Simulation summary

Calculations on SrNi5Ge2 (space group Immm, no. 71) with r2SCAN yield an electrons per atom (filled shells, Ni 3d) of 8.9, a band centre from the Fermi level (filled shells, Ni 3d) of -1.87 eV, an electrons per atom (filled shells, Ge 4s) of 1.5, a band centre from the Fermi level (filled shells, Ge 4s) of -9.43 eV, an electrons per atom (filled shells, Ge 4p) of 3.3 and a band centre from the Fermi level (filled shells, Ge 4p) of -3.85 eV. Calculations on Ru3Ga2Ge (space group Cmmm, no. 65) with r2SCAN yield a shear modulus of 93.6 GPa, a Young's modulus of 247 GPa, a Poisson ratio of 0.32, a density of 10.6 g/cm³, a hydrostatic bulk modulus of 228 GPa and a universal anisotropy index of 0.02. Calculations on CsSrGaSe3 (space group Cmcm) with r2SCAN+rVV10 yield a hole mass (along a) of 0.39 m_e, a hole mass (along b) of 5.0 m_e and a hole mass (along c) of 29 m_e. With r2SCAN, we obtain for La6Ir2Pt (space group P-31m, no. 162) an interband ε2 (3 eV) of 11 and an interband ε2 (5 eV) of 7.7.